Calculated properties

Crystal, Symmetry, Method, Volume [Å³ per atom]
Al₃PSb₂, Imm2, GGA-PBEsol, 26.0